DFT results

ordered Cd$_{0.5}$Hg$_{0.5}$S (P3m1, trigonal), (10$\bar{1}$0) biaxial strain, ε = -1.2% by HSE06@PBE → calculated smallest direct gap 1.151 eV
ordered In$_{0.875}$Ga$_{0.125}$As$_{0.75}$Sb$_{0.25}$ (Pm, monoclinic), (100) biaxial strain, ε = +0.8% by PET-OMat-S (machine-learned potential) → V/N 30.8 Å³/atom